[As(OH)$_{2}$(H$_{2}$O)]⁺ in aqueous solution (trigonal pyramidal, singlet) was studied in B3LYP-D4/C-PCM with 12 explicit outer waters, where its average As–OH bond length equals 1.785 Å, its ⟨r(As–OH2)⟩ equals 1.939 Å, its average number of HBs donated to the outer solvating waters equals 4 and its average hydrogen-bond number ⟨N$_{HB}$⟩ (donor: outer waters, acceptor: solute) equals 2.5.